Computed values

compound; space group; method; volume [Å³/atom]
ordered Ge0.25Sn0.75O2; No. 10; PBEsol; 11.5